Crystal, System, Theory, N(E) within ~0.4 eV of E_F [states/eV per atom]
α-tantalum hemicarbide, "Cl on the C site, doped with 16.7% chlorine", OFR2, 0.403